DFT results

Compound & Symmetry & Theory & Main component V$_{zz}$ of the EFG tensor at Ag [×10²¹ V/m²] & EFG asymmetry parameter η at the Ag site \\
\hline
Al$_3$AgSc$_4$ & #47 & r2SCAN & 1.72 & 0.11 \\